First-principles data

When TaMo3 (space group Fm-3m, cubic) is calculated with the Boltzmann equation for a metal (on r2SCAN's electron-phonon coupling, with PBEsol's spin-orbit correction), the electron λ_mfp (300 K, r2SCAN, any SOC correction applied) is 14.4 nm, the phonon contribution to the electrical resistivity at 300 K at the r2SCAN level, with any spin-orbit coupling (SOC) correction included is 6.33 μΩ·cm, the electrical resistivity of a square nanowire 8 nm wide at 300 K (r2SCAN, with any SOC correction) is 17.4 μΩ·cm, the Drude relaxation time at 300 K (r2SCAN, with any spin-orbit correction) is 15.3 fs, the maximum-to-minimum directional resistivity ratio from r2SCAN with any spin-orbit coupling correction is 1.00 and the phonon-limited resistivity at 300 K along the most conductive direction (r2SCAN, with any spin-orbit correction) is 6.33 μΩ·cm.